DFT results

SrF2 (111), reaction Sr* + 2 F* + Zn(C2H5)2(g) → Sr vacancy + SrF(C2H5)(g) + ZnF(C2H5)(g) at a top Sr atom (originally bonded to 7 F), 1.29 nm² cell by rev-vdW-DF2//r²SCAN+rVV10 (remark: r2SCAN+rVV10 missed its lab check on which materials etch) -> overall reaction energy per atom removed 7.79 eV
bulk LaF3 crystal [P-3c1], etch reaction LaF3(s) + iPrOH(g) → LaF2(OiPr)(g) + HF(g) by HSE06-D3(BJ)//r²SCAN+rVV10 (remark: only r2SCAN+rVV10 has a lab check's verdict) -> overall reaction energy per atom removed 4.99 eV
a-Al2O3 surface, F surface density 7.2 nm⁻², reaction Al* + 3 F* + pyridine(g) → Al vacancy + AlF3(py)(g) (py = pyridine) at a top Al atom (originally bonded to 2 O and 2 F), 1.11 nm² cell by HSE06-D3(BJ)//r²SCAN+rVV10 (remark: not checked against measurements; one patch of a glass that a learned potential made; the surface is metastable, as it has a lower form) -> overall reaction energy per atom removed 1.28 eV
ScF3(100) at its sixfold site, reaction Sc* + 3 F* + Hacac(g) → Sc vacancy + ScF2(acac)(g) + HF(g) at a top Sc atom (originally bonded to 6 F), 1.62 nm² cell by HSE06-D3(BJ)//r²SCAN+rVV10 (remark: r2SCAN+rVV10 missed its lab check on which materials etch; includes a rearrangement of the surface; the vacancy's form may be peculiar to r2SCAN+rVV10) -> overall reaction energy per atom removed 4.14 eV
bulk ZrF4 crystal [C2/c], etch reaction ZrF4(s) + 4 CF3COOH(g) → Zr(CF3COO)4(g) + 4 HF(g) by rev-vdW-DF2//r²SCAN+rVV10 (remark: only r2SCAN+rVV10 has a lab check's verdict) -> overall reaction energy per atom removed 2.91 eV
bulk CoCl2 crystal [R-3m], etch reaction CoCl2(s) + 2 CH3OH(g) → Co(OCH3)2(g) + 2 HCl(g) by ωB97M-V//r²SCAN+rVV10 (remark: only r2SCAN+rVV10 has a lab check's verdict) -> overall reaction energy per atom removed 4.03 eV
α-AlF3(01-12) at its fivefold site, reaction Al* + 3 F* + N2H4(g) → Al vacancy + AlF3(N2H4)(g) at a top Al atom (originally bonded to 5 F), 1.92 nm² cell by ωB97M-V//r²SCAN+rVV10 (remark: not checked against measurements) -> overall reaction energy per atom removed 3.65 eV
bulk LiF crystal [Fm-3m], etch reaction LiF(s) + HNMe2(g) → Li(NMe2)(g) + HF(g) by r²SCAN+rVV10 -> overall reaction energy per atom removed 4.73 eV
bulk InF3 crystal [R-3c], etch reaction InF3(s) + 2 Hhfac(g) → InF(hfac)2(g) + 2 HF(g) by HSE06-D3(BJ)//r²SCAN+rVV10 (remark: only r2SCAN+rVV10 has a lab check's verdict) -> overall reaction energy per atom removed 2.04 eV
fluorinated wurtzite ZnO(10-10), with 11.9 F per nm², reaction Zn* + 2 F* + 2 HNMe2(g) → Zn vacancy + Zn(NMe2)2(g) + 2 HF(g) at a top Zn atom (originally bonded to 4 F and 1 O), 1.34 nm² cell by RPBE//r²SCAN+rVV10 (remark: r2SCAN+rVV10 missed its lab check on which materials etch; the last uptake includes an O atom's return to its site; the surface is metastable, as it has a lower form) -> overall reaction energy per atom removed 2.77 eV
clean β-Ga2O3(010), reaction Ga* + 3 H(Me2amd)(g) → Ga vacancy holding 3 H + Ga(Me2amd)3(g) (Me2amd = N,N'-dimethylacetamidinate) at a top Ga atom (originally bonded to 3 O), 1.37 nm² cell by RPBE//r²SCAN+rVV10 (remark: r2SCAN+rVV10 missed its lab check on which materials etch; the surface is metastable, as it has a lower form) -> overall reaction energy per atom removed -2.05 eV
bulk ZnF2 crystal [P42/mnm], etch reaction ZnF2(s) + 2 Hhfac(g) → Zn(hfac)2(g) + 2 HF(g) by rev-vdW-DF2//r²SCAN+rVV10 (remark: only r2SCAN+rVV10 has a lab check's verdict; a structure isn't fully relaxed) -> overall reaction energy per atom removed 1.16 eV
bulk In2O3 crystal [Ia-3], etch reaction 1/2 In2O3(s) + 3 HCl(g) + 2 THF(g) → InCl3(THF)2(g) + 1.5 H2O(g) by ωB97M-V//r²SCAN+rVV10 (remark: only r2SCAN+rVV10 has a lab check's verdict) -> overall reaction energy per atom removed -2.15 eV
bulk HfF4 crystal [C2/c], etch reaction HfF4(s) + H(Me2amd)(g) → HfF3(Me2amd)(g) + HF(g) (Me2amd = N,N'-dimethylacetamidinate) by RPBE//r²SCAN+rVV10 (remark: only r2SCAN+rVV10 has a lab check's verdict) -> overall reaction energy per atom removed 0.94 eV
bulk NiCl2 crystal [R-3m], etch reaction NiCl2(s) + NH3(g) → NiCl2(NH3)(g) by HSE06-D3(BJ)//r²SCAN+rVV10 (remark: only r2SCAN+rVV10 has a lab check's verdict) -> overall reaction energy per atom removed 1.28 eV
HfF4(100) with a single HfF4 unit added, reaction Hf* + 4 F* + 4 Al(CH3)3(g) → Hf(CH3)4(g) + 4 AlF(CH3)2(g) at the added Hf atom (originally bonded to 6 F), 1.52 nm² cell by HSE06-D3(BJ)//r²SCAN+rVV10 (remark: r2SCAN+rVV10 missed its lab check on which materials etch) -> overall reaction energy per atom removed 2.88 eV
fluorinated m-HfO2(-111) with 18.3 F/nm², reaction Hf* + 4 F* + Hdmae(g) → Hf vacancy + HfF3(dmae)(g) + HF(g) (dmae = 2-dimethylaminoethoxide) at a top Hf atom (originally bonded to already come out onto the surface, 6.3 Å from its site, and has 6 F), in a rebuilt form of the surface, 1.31 nm² cell by HSE06-D3(BJ)//r²SCAN+rVV10 (remark: r2SCAN+rVV10 missed its lab check on which materials etch; the surface has many rebuilt forms, and lower ones may exist; the surface is metastable, as it has a lower form) -> overall reaction energy per atom removed 2.35 eV
fluorinated rutile SnO2(110) (9.3 F/nm²), reaction Sn* + 4 F* + 2 HCOOH(g) → Sn vacancy + SnF2(HCOO)2(g) + 2 HF(g) at a top Sn atom (originally bonded to 5 O and 1 F), 1.29 nm² cell by RPBE//r²SCAN+rVV10 (remark: r2SCAN+rVV10 missed its lab check on which materials etch; sensitive to the slab's thickness) -> overall reaction energy per atom removed 2.56 eV
fluorinated m-ZrO2(-111) with 18.0 F/nm², reaction Zr* + 4 F* + 2 CH4(g) → Zr vacancy + ZrF2(CH3)2(g) + 2 HF(g) at a top Zr atom (originally bonded to already come out onto the surface, 6.4 Å from its site, and has 6 F), in a rebuilt form of the surface, 1.33 nm² cell by ωB97M-V//r²SCAN+rVV10 (remark: r2SCAN+rVV10 missed its lab check on which materials etch; the surface has many rebuilt forms, and lower ones may exist; the surface is metastable, as it has a lower form) -> overall reaction energy per atom removed 7.30 eV
solid Ru [P63/mmc], etch reaction Ru(s) + 2 Hhfac(g) → Ru(hfac)2(g) + H2(g) by RPBE//r²SCAN+rVV10 (remark: only r2SCAN+rVV10 has a lab check's verdict) -> overall reaction energy per atom removed 2.15 eV
bulk GaF3 crystal [R-3c], etch reaction GaF3(s) + HCOOH(g) → GaF2(HCOO)(g) + HF(g) by r²SCAN+rVV10 -> overall reaction energy per atom removed 2.46 eV
YF3 (010), reaction Y* + 3 F* + H2(g) → Y vacancy + YHF2(g) + HF(g) at a top Y atom (originally bonded to 8 F), 1.66 nm² cell by ωB97M-V//r²SCAN+rVV10 (remark: r2SCAN+rVV10 missed its lab check on which materials etch) -> overall reaction energy per atom removed 8.94 eV
bulk Y2O3 crystal [Ia-3], etch reaction 1/2 Y2O3(s) + 3 HCl(g) + PMe3(g) → YCl3(PMe3)(g) + 1.5 H2O(g) by r²SCAN+rVV10 -> overall reaction energy per atom removed -0.29 eV
bulk Cu [Fm-3m], etch reaction Cu(s) + 2 HCl(g) + NH3(g) → CuCl2(NH3)(g) + H2(g) by RPBE//r²SCAN+rVV10 (remark: only r2SCAN+rVV10 has a lab check's verdict) -> overall reaction energy per atom removed 0.14 eV
MgF2 (110), reaction Mg* + 2 F* + 2 HBr(g) → Mg vacancy + MgBr2(g) + 2 HF(g) at a top Mg atom (originally bonded to 5 F), 1.58 nm² cell by r²SCAN+rVV10 (remark: this method missed its lab check on which materials etch) -> overall reaction energy per atom removed 5.60 eV
bulk ZnCl2 [Pna21], etch reaction ZnCl2(s) + N2H4(g) → ZnCl2(N2H4)(g) by ωB97M-V//r²SCAN+rVV10 (remark: only r2SCAN+rVV10 has a lab check's verdict) -> overall reaction energy per atom removed 0.55 eV
MgCl2 (10-14), reaction Mg* + 2 Cl* + TMEDA(g) → Mg vacancy + MgCl2(TMEDA)(g) (TMEDA = tetramethylethylenediamine) at a top Mg atom (originally bonded to 5 Cl), 1.56 nm² cell by HSE06-D3(BJ)//r²SCAN+rVV10 (remark: not checked against measurements) -> overall reaction energy per atom removed 1.11 eV
LaCl3(10-10), reaction La* + 3 Cl* + CH4(g) → La vacancy + LaCl2(CH3)(g) + HCl(g) at a top La atom (originally bonded to 8 Cl), 1.96 nm² cell by r²SCAN+rVV10 (remark: this method missed its lab check on which materials etch) -> overall reaction energy per atom removed 7.69 eV
bulk SnF4 crystal [I4/mmm], etch reaction SnF4(s) + 2 pyridine(g) → SnF4(py)2(g) (py = pyridine) by rev-vdW-DF2//r²SCAN+rVV10 (remark: only r2SCAN+rVV10 has a lab check's verdict) -> overall reaction energy per atom removed -0.96 eV
amorphous AlOF, reaction Al* + 3 F* + Si(CH3)3(OCH3)(g) → Al vacancy + AlF2(OCH3)(g) + SiF(CH3)3(g) at a top Al atom (originally bonded to 4 F and 2 O), in a rebuilt form of the surface, 1.39 nm² cell by ωB97M-V//r²SCAN+rVV10 (remark: r2SCAN+rVV10 missed its lab check on which materials etch; one site of one small amorphous model) -> overall reaction energy per atom removed 5.34 eV